Crystal, System, Functional, Remark, Electron-impact total ionization cross section (TICS) at 70 eV [Å²], Electron-impact total ionization cross section (TICS) at 100 eV [Å²], Electron-impact total ionization cross section (TICS) at 200 eV [Å²], Electron-impact total ionization cross section (TICS) at 500 eV [Å²], Electron-impact total ionization cross section (TICS) at 1000 eV [Å²]
gaseous BCl(OH), name: chloro(hydroxo)boron, binary-encounter-Bethe (BEB) theory on G0W0 levels//ωB97X-D3(BJ), not checked against measurements, 7.07, 6.92, 5.53, 3.26, 1.98
gaseous CH2F, name: fluoromethyl radical, binary-encounter-Bethe (BEB) theory on G0W0 levels//ωB97X-D3(BJ), not checked against measurements, 3.72, 3.83, 3.31, 2.08, 1.30
gaseous WOBr2, name: dibromooxotungsten, binary-encounter-Bethe (BEB) theory on G0W0 levels//ωB97X-D3(BJ), not checked against measurements; a ground state's spin is unsure, 14.6, 14.0, 10.9, 6.30, 3.80
gaseous ReF2, name: rhenium difluoride, binary-encounter-Bethe (BEB) theory on G0W0 levels//ωB97X-D3(BJ), not checked against measurements, 7.80, 7.96, 6.88, 4.36, 2.73
gaseous BCl2(hmds), name: (bis(trimethylsilyl)amino)dichloroborane, binary-encounter-Bethe (BEB) theory on Hartree-Fock orbitals with an ωB97M-V threshold, not checked against measurements, 32.0, 31.0, 24.3, 14.1, 8.47